SnMg2Br6, neutral vacant Mg site (VMg) in a sheet, simulation box of 27 atoms by PBE0@PBE => computed max. energy gap near EF 2.230 eV, computed occupied-unoccupied gap 2.175 eV
Al2GaAs3 (Cm, monoclinic) by HSE06@PBE => computed max. energy gap near EF 2.066 eV, computed occupied-unoccupied gap 2.066 eV
Al3ScO6 (R3, rhombohedral), neutral vacant O site (VO) (site 2 of 2), simulation box of 40 atoms by HSE06 => computed max. energy gap near EF 3.205 eV, computed occupied-unoccupied gap 3.205 eV
CaLiSb (P4/nmm, tetragonal), with +1% equibiaxial strain parallel to (001) in the ordered crystal's frame by LDA => computed max. energy gap near EF 0.743 eV, computed occupied-unoccupied gap 0.743 eV
As2O5 (Fdd2, orthorhombic), neutral vacant O site (VO) (site 1 of 3), simulation box of 28 atoms by PBE0@PBE => computed max. energy gap near EF 4.905 eV, computed occupied-unoccupied gap 4.905 eV
ZnBi2SnO6 (R3), As substituting for Bi (site 2 of 2), 1 in 8 by optB88-vdW => computed max. energy gap near EF 3.014 eV, computed occupied-unoccupied gap 3.014 eV
ordered WS1.5Se0.5 (P3m1, trigonal) by HSE06 => computed max. energy gap near EF 1.342 eV, computed occupied-unoccupied gap 1.342 eV
Zn2InAl3O8 (Cm) by r²SCANh => computed max. energy gap near EF 3.560 eV, computed occupied-unoccupied gap 3.560 eV